| compound | space group | system | experiment | method | result |
|---|---|---|---|---|---|
| AgCuHgSnTe$_{4}$ | I$\bar{4}$ | - | - | hybrid DFT (HSE06) | computed band-gap energy 0.3 eV |
| Y$_{2}$Fe$_{5}$Ni$_{3}$B$_{2}$ | P6mm | - | - | Meep, on r2SCAN | wire-grid polarisation extinction ratio for 193 nm light 16.7 dB; wire-grid polarizer transmittance at 193 nm 27 % |
| UH8C6O6 | P-1 | - | - | DFT (r2SCAN) | net magnetic moment μ 0.0 μB/atom |
| BaPd2Sb2 | P4/nmm | (111) surface | - | DFT (r2SCAN) | workfunction 3.8 eV |
| (102) Cu$_{2}$BeSiTe$_{4}$ surface | I$\bar{4}$2m | - | - | r2SCAN+rVV10 | surface formation energy 0.5 J/m² |
| B33 HfNi | Cmcm | - | - | the bands' velocities (r2SCAN, with PBEsol's spin-orbit correction) | ω$_{p}$ (r2SCAN + SOC correction, if any) 3.74 eV |
| Co$_{3}$Pd$_{4}$ | C2/m | - | - | DFT-PBEsol | net magnetic moment μ 1.0 μB/atom |
| Ti$_{2}$Mo$_{2}$C$_{3}$ | C2/m | - | - | DFT-PBEsol | mass per unit volume 6.93 g/cm3; energy above the lowest-energy combination of other phases 14 meV atom⁻¹; D(E$_{F}$) 0.36 per eV per atom |
| ordered Mg$_{0.5}$Cd$_{0.5}$Se | Pna2$_{1}$ | temperature: 300 | - | derived from AMSET without the carriers' screening of phonons (r2SCAN's bands fitted to HSE06's, with spin-orbit coupling), and from the phonons' Boltzmann equation (r2SCAN) | maximum n-type thermoelectric figure of merit at 900 K (κ$_{L}$ scaled from 300 K) 0.222 |
| Ge | - | - | - | r2SCAN+rVV10 | net magnetic moment μ 0.0 μB/atom |
| CuIn2AsTe2 | I-4m2 | - | - | r2SCAN+rVV10 | mass per unit volume 5.90 g/cm3; energy above the lowest-energy combination of other phases 2 meV atom⁻¹; cohesive energy 3.25 eV atom⁻¹ |
| zircon-type NbBO$_{4}$ | - | - | - | a calculation of effective masses (r2SCAN on HSE06's structure, without spin-orbit coupling) | splitting between the top two valence bands at the VBM 0.50 eV |
| SrCa$_{2}$CdO$_{4}$ | Cmmm | - | - | HSEsol | computed lowest direct bandgap 4.69 eV; mass per unit volume 5.13 g/cm3; energy above the lowest-energy combination of other phases 31 meV atom⁻¹ |
| (100) Ho$_{5}$Tl$_{2}$Sb$_{2}$ surface | Cmce | - | - | DFT (r2SCAN) | workfunction 4.1 eV |
| (101) ScCrC$_{2}$ surface | Pmmn | - | - | DFT (r2SCAN) | surface formation energy 1.8 J/m² |
| RaMg$_{2}$Sb$_{2}$ | P$\bar{3}$m1 | - | - | optB86b-vdW | net magnetic moment μ 0.0 μB/atom |
| rock-salt InP | Fm$\bar{3}$m | - | InP (F-43m): shear modulus = 34 GPa, Young's modulus = 95 GPa (polycrystal) | DFT (r2SCAN) | G-modulus 43 GPa; E-modulus 109 GPa |
| Hf$_{2}$Fe$_{7}$ | C2/m | - | - | r2SCAN+rVV10 | ΔE$_{f}$ -0.2 eV atom⁻¹ |
| TmMoO4F | P21/c | - | - | r2SCAN+rVV10 | ΔE$_{f}$ -3.1 eV atom⁻¹ |
| HfSnS3 | Pnma | temperature: 300, carriers: holes, doping: 19 | - | DFT (r2SCAN) | AMSET-calculated p-type mobility at room temperature along the axis with the second-highest mobility 21 cm² V⁻¹ s⁻¹; relative contribution of polar optical phonons to hole scattering in the pure crystal at room temperature 96 %; 1/τ$_{POP}$ (holes, pure crystal, 300 K) 129.3 per ps; hole mobility at p = 10¹⁹ cm⁻³ and 300 K (AMSET) 15 cm² V⁻¹ s⁻¹; electrical conductivity σ computed with AMSET for 10¹⁹ cm⁻³ hole doping at room temperature 25 S/cm; AMSET best-axis power factor S²σ at optimal hole doping at room temperature 4.0 μW/(cm K²) |
| Zn$_{2}$GaO$_{2}$N | Cmc2$_{1}$ | - | - | r2SCANh, of the electrons alone, at long wavelengths | linear birefringence 0.037; refraction index 2.087 |
| AgZnGaSe$_{3}$ | Cm | - | - | AMSET without the carriers' screening of phonons (r2SCAN's bands fitted to HSE06's, with spin-orbit coupling) | μ$_{e}$ (AMSET, 600 K) 203 cm² V⁻¹ s⁻¹; maximum n-type power factor at 600 K (AMSET) 5.1 μW/(cm K²); Seebeck coefficient calculated with AMSET at 600 K and an electron concentration of 10¹⁹ cm⁻³ -149 μV K⁻¹; maximum figure of merit zT under electron doping at 600 K using an assumed lattice thermal conductivity 0.25; μ$_{e}$ (AMSET, 600 K, second-best axis) 193 cm² V⁻¹ s⁻¹; polar optical phonon scattering rate of electrons in the pure crystal at 600 K 57.8 per ps |
| Pb$_{3}$SiO$_{8}$ | P3$_{2}$21 | - | - | hybrid DFT (HSE06) | computed band-gap energy 0.2 eV |
| Dy$_{2}$O$_{2}$(CO$_{3}$) | Cmcm | - | - | hybrid DFT (HSE06) | volume 12 Å³/atom |